{"formula": "orthorhombic AlGa₄As₅", "sg": "Imm2, orthorhombic", "case": "+2.25% [010] uniaxial strain", "xc": "DFT (r2SCAN)", "volume [Å³ per atom]": 23.0}
{"formula": "tetragonal SnSiO₄", "sg": "P-42₁m, tetragonal", "xc": "PET-MAD-S 1.6+D3(BJ) (machine-learned potential)", "volume [Å³ per atom]": 9.8}
{"formula": "trigonal SnWS₄", "sg": "P-3m1, trigonal", "xc": "optB86b-vdW", "volume [Å³ per atom]": 20.1}
{"formula": "Ge2SnSiO8", "sg": "Immm", "xc": "DFT (PBEsol)", "volume [Å³ per atom]": 9.7}
{"formula": "C15 CaPt2", "sg": "Fd-3m", "xc": "DFT (r2SCAN)", "volume [Å³ per atom]": 18.7}
{"formula": "orthorhombic V₂Ti₂ZrN₅", "sg": "Immm, orthorhombic", "case": "+1% (001) biaxial strain", "xc": "SevenNet-l3i5 (machine-learned potential)", "volume [Å³ per atom]": 9.8}
{"formula": "trigonal Mg₂SSe", "sg": "P3m1, trigonal", "xc": "PET-MAD-S 1.6 (machine-learned potential)", "volume [Å³ per atom]": 24.5}
{"formula": "Si4C3Ge", "sg": "Cm", "case": "-2% uniaxial strain along [001]", "xc": "DFT (PBEsol)", "volume [Å³ per atom]": 12.3}
{"formula": "GePbO2", "sg": "P4mm", "case": "at 3 GPa", "xc": "PET-MAD-S 1.6 (machine-learned potential)", "volume [Å³ per atom]": 15.8}
{"formula": "AgCuH2O2", "sg": "P-4m2", "xc": "MACE-MPA-0 (machine-learned potential)", "volume [Å³ per atom]": 10.5}
{"formula": "orthorhombic In₂PAs", "sg": "Pmn2₁, orthorhombic", "xc": "DFT (PBEsol)", "volume [Å³ per atom]": 26.7}
{"formula": "hexagonal AlNbTiC", "sg": "P-6m2, hexagonal", "case": "+0.8% (0001) biaxial strain", "xc": "DFT (r2SCAN)", "volume [Å³ per atom]": 14.3}
{"formula": "monoclinic IrTi₃Si₄", "sg": "Pm, monoclinic", "xc": "DFT (r2SCAN)", "volume [Å³ per atom]": 14.3}
{"formula": "orthorhombic Ga₃In₂Sb₅", "sg": "Imm2, orthorhombic", "case": "-1.2% [100] uniaxial strain", "xc": "DFT (r2SCAN)", "volume [Å³ per atom]": 31.1}
{"formula": "tetragonal LuScLa₂O₆", "sg": "P4/mmm, tetragonal", "xc": "MACE-MPA-0 (machine-learned potential)", "volume [Å³ per atom]": 14.3}
{"formula": "Na2Cd3Te4", "sg": "P-43m", "case": "at 1 GPa", "xc": "rSCAN", "volume [Å³ per atom]": 33.5}